First-principles data

The (Lu_Hf–C_O) defect complex in monoclinic hafnium oxide (P21/c, no. 14) (charge +3, on the O site with 3 Hf at 2.04 to 2.14 Å, atom: Lu with 6 O at 2.11 to 2.29 Å, part of the defect) was studied in r2SCAN, where its Bader charge of Lu (ground state) equals 2.19 e.